{"formula": "C₁₉H₁₅BiO₄S", "sg": "P1̄", "xc": "r2SCAN+rVV10", "magnitude of the S quadrupole coupling constant [MHz]": 4.41, "frequency of the uppermost S NQR line [MHz]": 2.42}
{"formula": "AgIBr₄", "sg": "C2/c", "xc": "r2SCAN+rVV10", "ΔE_hull [meV/atom]": 20, "cohesive energy [eV per atom]": 1.92, "calculated density [g/cm3]": 4.70, "spin-orbit-corrected formation energy per atom [eV per atom]": -0.161}
{"formula": "BiPtSe", "sg": "P3m1", "xc": "r2SCAN meta-GGA", "CIELAB lightness": 78, "CIELAB a*": 1, "CIE b*": -7, "CIELAB chroma": 7}
{"formula": "YMg₄Pt₅", "sg": "P4/mmm", "xc": "r2SCAN meta-GGA", "shortest Mg–Pt distance [Å]": 2.75, "shortest Y–Pt distance [Å]": 2.93}
{"formula": "ScPaTiO₆", "sg": "P3̄1c", "xc": "r2SCAN meta-GGA", "ΔE_hull [meV/atom]": 52, "cohesive energy [eV per atom]": 7.23, "calculated density [g/cm3]": 6.27, "spin-orbit-corrected formation energy per atom [eV per atom]": -3.670}
{"formula": "Sr₂SiS₄", "sg": "Pnma", "xc": "r2SCAN+rVV10 shifted to the HSE06 gap", "threshold energy for direct absorption of 1 per micrometer [eV]": 4.39, "theoretical absorption onset relative to the band gap [eV]": 0.24, "threshold energy for direct absorption of 10 per micrometer [eV]": 4.99, "direct optical absorption coefficient α at λ = 589 nm [per μm]": 0.00, "theoretical maximum power conversion efficiency of a 0.5 μm thick solar cell from direct absorption [%]": 0.0}
{"formula": "C11H16O3", "sg": "C2221", "xc": "r2SCAN meta-GGA", "r2SCAN band gap before spin-orbit correction [eV]": 6.50}
{"formula": "CoRh₂Zn", "sg": "Fm3̄m", "xc": "r2SCAN meta-GGA", "Bader volume averaged over Co sites [Å³]": 10.4, "Bader volume averaged over Rh sites [Å³]": 15.9, "Bader volume averaged over Zn sites [Å³]": 10.4}
{"formula": "W₃Al₄Ge₂", "sg": "C2", "xc": "r2SCAN meta-GGA", "electric field gradient Vzz at Ge [×10²¹ V/m²]": -5.98, "ηQ(Ge)": 0.20, "magnitude of the Ge quadrupole coupling constant [MHz]": 28.3, "frequency of the uppermost Ge NQR line [MHz]": 4.71}
{"formula": "Sc₂Mg", "sg": "I4/mmm", "xc": "r2SCAN meta-GGA", "spectral position of the reflectivity minimum [nm]": 400, "reflectance at the dip [%]": 42}
{"formula": "Sr₃Ag₂", "sg": "R3̄", "xc": "r2SCAN meta-GGA", "VLT (10 nm film) [%]": 52, "spectral width of the indefinite-permittivity range [eV]": 0.00, "average interband dielectric loss factor ε″ over the 800–2500 nm band": 32}
{"formula": "Pd3Hg", "sg": "I4/mmm", "xc": "r2SCAN meta-GGA", "electron occupation of the 4d subshell per palladium atom": 9.5, "centre of gravity of the occupied Pd 4d states with respect to the Fermi energy [eV]": -2.23, "electron occupation of the 5d subshell per mercury atom": 9.9, "centre of gravity of the occupied Hg 5d states with respect to the Fermi energy [eV]": -7.39}